Computed values

Crystal & Space group & Case & Functional & Result \\
\hline
CsCu$_{2}$S$_{2}$ & No. 139 & wavelength: 1400, thickness: 10 & r2SCAN, from the optical spectrum & plasma energy of the free electrons 2.39 eV \\
Hg2SeBr2 & I-4m2 & - & HSE06+D3 & volume 31 Å³ per atom \\
MgZn2P2 & Pmn21 & - & r2SCAN meta-GGA & net magnetic moment 0.0 μB per atom \\
LiGa$_{3}$O$_{2}$F$_{6}$ & No. 164 & - & r2SCAN meta-GGA & static dielectric constant 7 \\